First-principles data

According to r²SCAN+rVV10, lone Sn adatom on a suspended h-BN sheet, one layer thick, with one SW defect (adsorbed from above) (remark: the atom heals the defect) has a net Bader charge of Sn of 1.21 e, a Sn magnetic moment (Hirshfeld) of 0.00 Bohr magnetons, a spin moment of the whole cell (N↑ − N↓) of 0 Bohr magnetons and a closest Sn–N distance of 2.06 Å.

At the hybrid DFT (HSE06) level, the Fe_i defect in 4H-SiC (4H polytype, charge +1, spin 3/2, about C3v symmetry, nucleus: Si with 4 C at 1.86 to 1.94 Å and 1 Fe at 2.48 Å, 2.48 Å from the atom with the most spin, mean of 3 alike) (remark: the isotropic part lacks core polarization) shows an isotropic part of the ²⁹Si hyperfine tensor of -4.72 MHz and a b(²⁹Si) (A∥ = a + 2b) of 0.71 MHz.

At the RPBE on rescaled r²SCAN geometries level, an unsupported (100) film with a thickness of 1.04 nm, made of RuAl (Pm-3m, cubic) (7-atomic-layer slab, Al termination on both surfaces, ordered H overlayer adsorbed on the upper one at a coverage of 5.6 atoms/nm², 300 K, current ∥ [010]) (remark: not checked against measurements) shows a ballistic conductance per unit width of 10.4 G₀/nm, a ballistic Landauer conductance per cross-sectional area G/A of 0.762 ×10¹⁵ S/m², an area-normalized ballistic conductance relative to bulk of 0.614, a conductivity relative to bulk at the same constant relaxation time of 0.507 and a ballistic conductance relative to the clean film along the same crystal direction of 1.02.

According to r²SCAN+rVV10, a free-standing (111) film of 8 cation layers cut from polar orthorhombic (Pca21) ZrO2 (polar axis c, with 1 × (F⁻ added on the positive face and O replaced by F on the negative face) per 46 Å² cell) (remark: not checked against measurements; the k-mesh can miss a band edge) has an ionization potential E_vac − E_VBM at the positively polarized surface of 7.14 eV, an ionisation potential at the negatively polarised face of 6.84 eV, an electron affinity (positive polarization face) of 3.03 eV, a χ (P⁻ surface) of 2.74 eV and a theoretical band gap (counting any surface states) of 4.1 eV.

At the DFT (r2SCAN) level, an O atom (bonded to 3 In; 3.12 Å from the defect) at interstitial H (charge -1; as H on metal; nearest metals In at 1.8 Å, In at 2.0 Å, Ga at 2.8 Å, Zn at 3.3 Å and Zn at 3.4 Å) in amorphous In-Ga-Zn-O (In:Ga:Zn = 4:2:3) (remark: such values missed their lab check; a learned potential made the glass; usually not the lowest form at this charge; includes a lasting rearrangement of the glass) shows a ¹⁷O quadrupolar coupling constant C_Q of -3.27 MHz and an EFG asymmetry parameter η of 0.86.

According to DFT (r2SCAN), a free-standing 1.8 nm thick (111) film of RhAl (Pm-3m) (21 atomic layers, both faces Al-terminated) has a Fermi-level DOS per atom of 0.294 states/(eV atom).

At the r²SCAN-D4/SMD//B3LYP-D4 with 12 explicit outer waters level, [Ru(H2O)6]²⁺ + CH2N5⁻ = [Ru(CH2N5)(H2O)5]⁺ + H2O (aqueous) (ligand, in any protonation state: 5-aminotetrazolate) (remark: the same calculation in ωB97M-V/SMD missed its lab check; the method's mean absolute error on like measurements is 1.9 log units; a structure keeps a stray imaginary mode) shows a log10 K_assoc at T = 25 °C of 14.7.

At the DFT (r2SCAN) level, an O atom (bonded to 2 In and 1 Zn; to 2 In and 2 Zn without the defect; 3.03 Å from the defect) at an O vacancy holding one H (charge +1; as H on metal; the missing O was bonded to 1 In and 3 Zn; nearest metals Zn at 1.9 Å, Zn at 2.0 Å, Zn at 2.2 Å, In at 2.4 Å and Zn at 3.0 Å) in amorphous In-Zn oxide (In:Zn = 1:1) (remark: not checked against measurements; a learned potential made the glass; without the cell's charged background, about 0.2 eV higher per unit of positive charge; with the core hole its sign may differ) shows a ΔE_B(O 1s, initial state) with respect to the pristine-film O average of -0.26 eV and an O 1s binding energy shift without final-state effects, relative to the same atom in the absence of the defect of -0.36 eV.

At the rev-vdW-DF2 level, Ir(hfac)(CO) adsorbed on Ir(111) (hfac: hexafluoroacetylacetonate) (remark: this method missed its lab check) shows a ΔE_f (vs. Ir(s), CH4(g), H2O(g), HF(g), H2(g)) of 10.58 eV.

According to hybrid DFT (HSE06), amorphous InGaZnO4 after uptake of one water molecule (molecular, or dissociative to give two OH) (at a site beside a void where it rests at charge 0 as two hydroxyls, with O bonded to Ga at 1.87 Å, In at 2.23 Å, and O bonded to Zn at 1.99 Å, In at 2.12 Å) (remark: a learned potential made the glass; not checked against measurements, and a related check on crystals missed; one site in one model) has an energy difference ΔE (two hydroxyls minus intact molecule) of -0.21 eV.

At the transition-state theory on r²SCAN+rVV10 level, the reaction BH2* → BH* + H* (decomposition of an adsorbed fragment; the group's H moves to a surface Ge atom that is two bonds from its site, and its B atom bonds to a surface Sn atom that is bonded to its site) at the two atoms of one dimer (Ge-BH2 and Sn-H) on otherwise clean Ge(001)-2×1 (2.56 nm² cell) (remark: this method missed its lab check on barriers; the surface rearranged as it relaxed) shows a log10 of the rate constant in s⁻¹ at 300 °C of -1.7, a log10 of the rate constant in s⁻¹ at 400 °C of 0.6 and a log10 of the rate constant in s⁻¹ at 500 °C of 2.2.

According to RPBE + defect scattering theory, Ni3Si (Pm-3m, cubic) (remark: not checked against measurements; it's magnetic in only some functionals) has a residual resistivity per at.% excess Ni in the dilute limit, with Ni_Si antisite defects of 73.2 micro-ohm cm.

According to LAK on r²SCAN geometries, an In atom (neighbours O at 2.10, 2.13, 2.14, 2.20 and 2.31 Å; nearest metal Ga at 3.01 Å; 2.21 Å from the defect) at an O vacancy (charge +2; the missing O was bonded to 1 In and 2 Ga; nearest metals In at 2.2 Å, Ga at 3.0 Å, Ga at 3.0 Å, Zn at 3.1 Å and Ga at 3.4 Å) in amorphous In-Ga-Zn-O (In:Ga:Zn = 1:1:2) (remark: such values missed their lab check, which had only other elements; a learned potential made the glass) has a ¹¹⁵In NQCC (C_Q) of 237 MHz and an EFG asymmetry parameter η of 0.81.

According to PBE0-D3(BJ)//ωB97X-D3(BJ), the gas-phase reaction Mo(cyclo[CH2CHCHCHCHCHCH])(CO)2 + HOSiH2OSiH2OH → MoH(cyclo[CH2CHCHCHCHCHCH])(OSiH2OSiH2OH)(CO)2 (second reactant: a molecular model of a pair of neighbouring silanols; surface modeled: silica) (remark: not checked against measurements; a species has a lower, rearranged form) has a H(products) − H(reactants) at 298 K of -72.4 kJ mol⁻¹.

According to rev-vdW-DF2, an R-type MoS2 homobilayer midway between the AbA BcB and AbA CaC registries (at 8 GPa vertical pressure, sites listed from the bottom up, capitals for anions) (remark: not checked against measurements; sensitive to the choice of valence shells) has a relative stacking enthalpy (AbA BcB set to zero) of 60.77 meV per unit cell and an interlayer separation measured between the facing planes of atoms of 2.626 Å.

At the PBE0-D3(BJ)//ωB97X-D3(BJ) level, the gas-phase reaction Si(CH3)3(NHSi(CH3)3) + Si(O)(OSiH3)3 → Si(CH2)(CH3)2(NHSi(CH3)3) + Si(OH)(OSiH3)3 (second reactant: a molecular model of a non-bridging oxygen, which is an Si-O radical; surface modeled: silica) (remark: not checked against measurements) shows an activation enthalpy ΔH‡ at 298 K for the doublet pathway from isolated reactants of -39.5 kJ mol⁻¹.